Calculated properties

GGA-PBEsol gives H6 Ru1 Sr1 Zn1 (R3m, rhombohedral) a formation enthalpy of -0.3 eV atom⁻¹.
r2SCAN+D4 predicts that Cu1 F6 Ga1 Na2 (C2/m, monoclinic) has a formation enthalpy of -2.6 eV atom⁻¹.
GGA-PBEsol gives In4Ga2P3As3 (P3m1) a formation enthalpy of -0.2 eV atom⁻¹.
BEEF-vdW gives WNb2C3 (Cm) (remark: doubtful: it includes the strain energy of another functional's geometry) a formation enthalpy of -0.2 eV atom⁻¹.
r²SCAN predicts that Sr2SeTe (R-3m) has a formation enthalpy of -2.2 eV atom⁻¹.
SevenNet-l3i5+D3(BJ) (machine-learned potential) predicts that LuScTe2BrCl (Pmm2) has a formation enthalpy of -1.6 eV atom⁻¹.
HSE predicts that Ca2 Mg1 N1 Sn1 (P4/mmm, tetragonal) (remark: doubtful: it includes the strain energy of another functional's geometry) has a formation enthalpy of -0.7 eV atom⁻¹.
MS1 predicts that Sr2LaTaO6 (R-3) has a formation enthalpy of -3.2 eV atom⁻¹.
GGA-PBEsol gives O12 Pb3 Sr4 Zr1 (P1̄, triclinic) a formation enthalpy of -2.2 eV atom⁻¹.
GGA-PBEsol predicts that Ga4 Ge1 Se2 Si1 (I4̄, tetragonal) has a formation enthalpy of -0.2 eV atom⁻¹.
r2SCAN+SOC gives NaCuHgSnS4 (I-4) a formation enthalpy of -0.6 eV atom⁻¹.
RPA@r2SCAN predicts that Au2 Ir1 Mg3 (P4/mmm, tetragonal) has a formation enthalpy of -0.5 eV atom⁻¹.
GGA-PBEsol gives Cu2 In1 Mg3 (P4/mmm, tetragonal) a formation enthalpy of -0.1 eV atom⁻¹.
GGA-PBEsol gives Al4 Ga1 P5 (I4̄, tetragonal) a formation enthalpy of -0.5 eV atom⁻¹.
r2SCAN+SOC gives Au1 Bi1 Rb2 (Cmcm, orthorhombic) a formation enthalpy of -0.5 eV atom⁻¹.
PBEsol+D3(BJ) gives Al3 As3 Ga1 P1 (Cm, monoclinic) (remark: doubtful: it includes the strain energy of another functional's geometry) a formation enthalpy of -0.4 eV atom⁻¹.